DFT results

Formula  Theory  Remark  Shortest distance to an Al atom at the bottom of the step [Å]  Magnitude of the Hirshfeld-partitioned spin moment at the step foot [Bohr magnetons]
single Ti adatom at a close-packed step on the Al(100) surface  r2SCAN+rVV10  the adatom is metastable, as it's lower once it enters or rearranges the surface  2.68  1.83